Simulation summary

[HSE06 hybrid DFT] ordered In0.125Al0.875N (Cm, no. 8), manganese-on-indium substitution (MnIn), an ordered alloy: dNN(Mn–N) at q = +2 = 1.79 Å, displacement of Mn from the lattice site in charge state +2 = 0.03 Å, dNN(Mn–N) at q = +1 = 1.86 Å, displacement of Mn from the lattice site in charge state +1 = 0.04 Å, dNN(Mn–N) at q = 0 = 1.92 Å, displacement of Mn from the lattice site in charge state 0 = 0.03 Å
[DD-RSH-CAM] Ta3N5 (Cmcm), Mn on Ta's site, on the 8f site with 6 N neighbours at a mean 2.09 Å: dNN(Mn–N) at q = -2 = 1.97 Å, displacement of Mn from the lattice site in charge state -2 = 0.15 Å